formula; space group; system; functional; remark; change in rigid work of separation per Ca atom relative to the pure crystal [eV]; peak cohesive stress in unrelaxed cleavage, approximated by the stress at r2SCAN's peak-stress opening [GPa]; relative shift of the maximum traction from the pure-crystal value, estimated at the opening of maximum traction in r2SCAN [%]
Al; Fm-3m; cleavage through a sheet of Ca on Al sites in the (111) plane, 3.63 Ca per nm² or 1 per 4 primitive cells of the plane, neutral cell, cut between atomic planes 2.30 Å apart; PBEsol on rescaled r2SCAN geometries; not checked against measurements; -0.28; 11.3; -6.7
Cu; Fm-3m; cleavage through a sheet of Ca on Cu sites in the (111) plane, 4.52 Ca per nm² or 1 per 4 primitive cells of the plane, neutral cell, cut between atomic planes 2.06 Å apart; r2SCAN+rVV10 on r2SCAN geometries; not checked against measurements; -0.93; 18.6; -22.7